Computed values

Compound, Symmetry, Method, net magnetization [μ_B/atom]
orthorhombic CNOTl, Ima2, DFT-r2SCAN, 0.00